When TaNi₂Zn in Fm3̄m, No. 225 is calculated with r²SCAN, the interband ε2 (3 eV) is 17 and the interband ε2 (5 eV) is 11.